Simulation summary

formula	symmetry	case	method	remark	result
Ga2NP	P3m1	neutral vacant N site (site 1 of 3), 36-atom host supercell	PBE+D3	doubtful	net spin magnetic moment per cell 0.128 μ_B; largest local magnetic moment (spin contribution) 0.009 μ_B
β-BaFe2S4	I4/m	neutral native Ba interstitial, 28-atom host supercell	SCAN	doubtful: the moment doesn't fit the electron count, so bands are partly filled on this k-mesh	net spin magnetic moment per cell 1.784 μ_B; largest local magnetic moment (spin contribution) 3.135 μ_B
ordered Rb0.5K0.5Cl	P4/mmm	substitutional Sr on the Rb site, Sr doping level: 25%	DFT (PBE)	doubtful	net spin magnetic moment per cell 0.125 μ_B; largest local magnetic moment (spin contribution) 0.014 μ_B
GeSi2	P3m1	substitutional P on the Si site (next to 4 Si), on 1 of 16 sublattice sites	DFT (r2SCAN)	doubtful: the moment doesn't fit the electron count, so bands are partly filled on this k-mesh	net spin magnetic moment per cell 0.558 μ_B; largest local magnetic moment (spin contribution) 0.036 μ_B
InGa2N3	P3m1	C substituting for N (site 2 of 6), 1 in 18	DFT (PBE)	doubtful	net spin magnetic moment per cell 0.246 μ_B; largest local magnetic moment (spin contribution) 0.037 μ_B
In2SeS2	Cc	substitutional Cl on the Se site, Cl doping level: 25%	DFT (r2SCAN)	-	net spin magnetic moment per cell 0.926 μ_B; largest local magnetic moment (spin contribution) 0.205 μ_B
titanium orthosilicate (TiSiO4)	C2	substitutional N on the O site (site 5 of 5), N doping level: 4.17%	DFT (PBEsol)	-	net spin magnetic moment per cell 1 μ_B; largest local magnetic moment (spin contribution) 0.494 μ_B
ordered Ge0.5Si2.5N4	Pm	substitutional C on the N site (site 3 of 8), on 1 of 16 sublattice sites	DFT (PBE)	-	net spin magnetic moment per cell 1 μ_B; largest local magnetic moment (spin contribution) 0.390 μ_B
marcasite-type ruthenium diphosphide	Pnnm	substitutional Co on the Ru site, Co doping level: 25%	DFT (PBE)	-	net spin magnetic moment per cell 0.960 μ_B; largest local magnetic moment (spin contribution) 0.575 μ_B
ordered Hf0.5Zr0.5O2	P21/m	neutral vacant Hf site, 24-atom host supercell	DFT (PBE)	doubtful	net spin magnetic moment per cell 4.002 μ_B
Cd3In2SnO8	P1	substitutional Hg on the In site (7-fold site), on 1 of 4 sublattice sites	PBEsol+D3	-	net spin magnetic moment per cell 0.982 μ_B; largest local magnetic moment (spin contribution) 0.168 μ_B
sinoite (disilicon dinitride oxide)	-	substitutional Sb on the Si site, on 1 of 12 sublattice sites	DFT (PBEsol)	-	net spin magnetic moment per cell 1 μ_B; largest local magnetic moment (spin contribution) 0.213 μ_B
K2MnV2O7	P-421m	Zr substituting for V, 1 in 4	DFT (LDA)	-	net spin magnetic moment per cell 9 μ_B; largest local magnetic moment (spin contribution) 4.394 μ_B
Rb4HCl3	P4/mmm	Se substituting for Cl (site 1 of 2), 1 in 12	DFT (PBEsol)	-	net spin magnetic moment per cell 1 μ_B
Li2NbAsO6	R3	substitutional Mo on the Nb site, on 1 of 4 sublattice sites	DFT (PBEsol)	doubtful	net spin magnetic moment per cell 0.998 μ_B; largest local magnetic moment (spin contribution) 0.607 μ_B
theta-alumina	C2/m	substitutional Ge on the Al site (4-fold site), Ge doping level: 12.5%	DFT (PBE)	-	net spin magnetic moment per cell 0.975 μ_B; largest local magnetic moment (spin contribution) 0.156 μ_B